rVV10 gives ordered WS1.5Te0.5 [Imm2] (remark: doubtful: the gap is so narrow that the bands may be inverted) a hole effective mass (harmonic mean over directions) of 1.586 mₑ.

DFT-LDA predicts that GeNbRh [F-43m] has a hole effective mass (harmonic mean over directions) of 0.389 mₑ, a VRH shear modulus G of 76.93 GPa, a polycrystalline Young's modulus (Hill) of 204.8 GPa, an elastic stiffness c11 of 277.0 GPa and an elastic stiffness c12 of 164.8 GPa.

r²SCAN predicts that ordered In0.5Ga1.5Ge2O7 [R-3m] (remark: doubtful) has a hole effective mass (harmonic mean over directions) of 1.798 mₑ.

GGA-PBEsol predicts that ordered Zn0.5Cd0.5At2 [P222_1] ((2+2) SL) has a hole effective mass (harmonic mean over directions) of 0.396 mₑ, a VRH shear modulus G of 5.56 GPa, a polycrystalline Young's modulus (Hill) of 14.01 GPa, a ν_VRH of 0.261, a speed of sound (longitudinal, polycrystalline) of 1.584 km/s and an isotropic aggregate V_S of 0.900 km/s.

DFT-LDA gives ordered In0.4Ga0.6P0.8Sb0.2 [Cm] a hole effective mass (harmonic mean over directions) of 0.112 mₑ and a mixing energy relative to In5P4Sb and Ga5P4Sb in the Cm structure of 9.524 meV atom⁻¹.

mTASK predicts that ordered CuHgGaTe0.5S2.5 [P1] (remark: doubtful) has a hole effective mass (harmonic mean over directions) of 0.755 mₑ.

mBEEF gives CdIn4P4Se [R3m] a hole effective mass (harmonic mean over directions) of 0.211 mₑ.

r2SCAN+D3(BJ) predicts that BrH2ISr2 [P4mm] has a hole effective mass (harmonic mean over directions) of 0.686 mₑ.

DFT-LDA predicts that BaS4W [I4_1/a] has a hole effective mass (harmonic mean over directions) of 1.147 mₑ.

GGA-PBEsol predicts that As2ZrO5 [Cmc21] (remark: doubtful) has a hole effective mass (harmonic mean over directions) of 1.740 mₑ.

GGA-PBEsol predicts that BaGe2O3 [Imma] has a hole effective mass (harmonic mean over directions) of 0.433 mₑ, a VRH shear modulus G of 14.33 GPa, a polycrystalline Young's modulus (Hill) of 38.82 GPa, a ν_VRH of 0.355 and a speed of sound (longitudinal, polycrystalline) of 3.562 km/s.

MS0 gives ClLiORb2 [P4/mmm] a hole effective mass (harmonic mean over directions) of 1.725 mₑ.

GGA-PBEsol predicts that magnesium tin nitride [Cm] (remark: doubtful) has a hole effective mass (harmonic mean over directions) of 1.372 mₑ.

r2SCAN+D3(BJ)-ATM gives Zn2CdTe3 [Cmc21] a hole effective mass (harmonic mean over directions) of 0.271 mₑ.

r2SCAN+D3(BJ)-ATM gives ordered Hg0.5Zn0.5Se0.5S0.5 [Cc] a hole effective mass (harmonic mean over directions) of 0.181 mₑ and a mixing energy relative to HgZnS2 and HgZnSe2 in the I-42d structure of 3.259 meV atom⁻¹.

GGA-PBEsol gives Rb2NaRhF6 [Fm-3m] (on the lattice of K2NaRhF6) (remark: doubtful) a hole effective mass (harmonic mean over directions) of 6.346 mₑ.

vdW-DF predicts that lutetium stannate [C2/m] has a hole effective mass (harmonic mean over directions) of 2.286 mₑ.

r²SCAN gives ordered Ba1.5Sr0.5GeTe4 [Pm] a hole effective mass (harmonic mean over directions) of 0.372 mₑ.

MS1 predicts that In5P3S3 [Pmm2] (remark: doubtful) has a hole effective mass (harmonic mean over directions) of 1.517 mₑ.

vdW-DF-cx gives RbKAgSb [Ama2] (remark: doubtful) a hole effective mass (harmonic mean over directions) of 2.016 mₑ.

rVV10 gives AsClS [P2_1/m] a hole effective mass (harmonic mean over directions) of 1.389 mₑ, a VRH shear modulus G of 11.64 GPa, a polycrystalline Young's modulus (Hill) of 30.39 GPa and a ν_VRH of 0.305.

GGA-PBEsol predicts that CaHgTe4Zn2 [I-4] has a hole effective mass (harmonic mean over directions) of 0.277 mₑ, a VRH shear modulus G of 9.42 GPa, a polycrystalline Young's modulus (Hill) of 26.21 GPa, an elastic stiffness c11 of 51.73 GPa and an elastic stiffness c12 of 37.10 GPa.

PBEsol+D3 predicts that AuH5Na2 [I4mm] has a hole effective mass (harmonic mean over directions) of 0.562 mₑ.

r²SCAN predicts that ordered Zn0.75Cd0.25S0.25Se0.5Te0.25 [Pm] has a hole effective mass (harmonic mean over directions) of 0.266 mₑ, a highest Γ-point phonon frequency of the simulation cell of 272.3 cm⁻¹ and a mixing energy relative to Cd4SSe2Te and Zn4SSe2Te in the Amm2 structure of 19.43 meV atom⁻¹.